Computed values

Al$_{4}$Sb$_{3}$P (space group P$\bar{4}$3m, no. 215) was studied in r2SCAN (remark: doubtful: it includes the strain energy of another functional's geometry), where its formation energy per atom equals -0.3 eV per atom. Within r2SCAN, ScTaMgAs (scandium tantalum magnesium arsenide) (space group Pmmn, no. 59) is found to have a formation energy per atom of -0.2 eV per atom. InB$_{2}$P$_{3}$ (space group P$\bar{6}$m2, no. 187) was studied in LDA (remark: doubtful: it includes the strain energy of another functional's geometry), where its formation energy per atom equals 0.3 eV per atom. Within r2SCAN, NbHf$_{2}$C$_{2}$N (space group P3m1, no. 156) is found to have a formation energy per atom of -1.3 eV per atom. WMoS$_{4}$ (tungsten molybdenum sulfide) (space group P$\bar{6}$m2, no. 187) was studied in PET-OMAD-S (machine-learned potential) (remark: doubtful: it includes the strain energy of another functional's geometry), where its formation energy per atom equals -0.9 eV per atom. In the lab, SiO2 (alpha quartz, P3121) shows a formation enthalpy of -910.94 kJ/mol. SiO2 (space group Ima2) was studied in LDA (remark: doubtful: it includes the strain energy of another functional's geometry), where its formation energy per atom equals -3.1 eV per atom. Sr$_{2}$TiSnO$_{6}$ (strontium titanium tin oxide) (space group Fm$\bar{3}$m, no. 225) was studied in PBE (remark: doubtful: it includes the strain energy of another functional's geometry), where its formation energy per atom equals -2.7 eV per atom. Within PBE, Al2Ir (space group P4/mmm) is found to have a formation energy per atom of -0.6 eV per atom. Zr$_{3}$Cr$_{3}$Si$_{5}$Sn (space group Immm, no. 71) was studied in PBE, where its formation energy per atom equals -0.5 eV per atom. Within PBE+D3(BJ), Ti$_{2}$N$_{2}$ClBr (space group Pmm2, no. 25) is found to have a formation energy per atom of -1.6 eV per atom. Within PBEsol, AlInYAs3 (space group I4mm, tetragonal) is found to have a formation energy per atom of -0.5 eV per atom. Within PBEsol, HfW2CN2 (space group P-3m1) is found to have a formation energy per atom of -0.6 eV per atom. Al$_{5}$PAsSb$_{3}$ (space group R3m, no. 160) was studied in PET-OMat-S (machine-learned potential), where its formation energy per atom equals -0.3 eV per atom. Mn2Pt3Ni3 (space group P4mm) was studied in LDA (remark: doubtful: it includes the strain energy of another functional's geometry), where its formation energy per atom equals -0.1 eV per atom. YGaAl$_{2}$N$_{4}$ (yttrium gallium aluminum nitride) (space group Cm, no. 8) was studied in r2SCAN+rVV10 (remark: doubtful: it includes the strain energy of another functional's geometry), where its formation energy per atom equals -1.3 eV per atom. CdMnZnTe$_{3}$ (cadmium manganese zinc telluride) (space group Imm2, no. 44) was studied in PET-OMat-S (machine-learned potential), where its formation energy per atom equals -0.3 eV per atom. TiMoSe$_{4}$ (titanium molybdenum selenide) (space group P2/m, no. 10) was studied in PBE (remark: doubtful: it includes the strain energy of another functional's geometry), where its formation energy per atom equals -0.8 eV per atom. Ru8GeSi7 (space group R3) was studied in SevenNet-l3i5 (machine-learned potential), where its formation energy per atom equals -0.6 eV per atom. Within PBE+D3(BJ), TiMoSSe3 (space group P3m1) is found to have a formation energy per atom of -0.9 eV per atom. ZrGe$_{3}$O$_{8}$ (space group Pm, no. 6) was studied in MACE-MPA-0 (machine-learned potential), where its formation energy per atom equals -2.1 eV per atom. CuLaC$_{2}$O$_{6}$ (space group R$\bar{3}$, no. 148) was studied in PBE+D3(BJ) (remark: doubtful: it includes the strain energy of another functional's geometry), where its formation energy per atom equals -1.8 eV per atom. Within PBE, Zn$_{5}$S$_{3}$Se$_{2}$ (space group R3m, no. 160) is found to have a formation energy per atom of -0.8 eV per atom. Na2TaNbO6 (space group Pm) was studied in LDA (remark: doubtful: it includes the strain energy of another functional's geometry), where its formation energy per atom equals -3.0 eV per atom. Within r2SCAN, TiMo$_{2}$NbO$_{8}$ (titanium molybdenum niobium oxide) (space group Immm, no. 71) (remark: doubtful: it includes the strain energy of another functional's geometry) is found to have a formation energy per atom of -2.6 eV per atom.